{"formula": "glassy CaMgSi2O6", "case": "reaction Ca-O + H2 → Ca-H + H-O of one molecule with one Ca-O bond, at one 2.31 Å bond picked for a low transition state, with the attacked Ca bonded to 6 O, and the leaving O to 1 Si and 2 Ca at angles of 108° and 132° to the bond, with the molecule beside it, before it reacts", "xc": "r²SCAN+rVV10", "remark": "a learned potential made the glass", "separation between the Ca under attack and the departing O [Å]": 2.32, "distance from the molecule-derived attacking H to the attacked Ca site [Å]": 2.91, "attacking hydrogen–transferred hydrogen separation [Å]": 0.75, "d(O_leaving–H_transferred) [Å]": 2.03}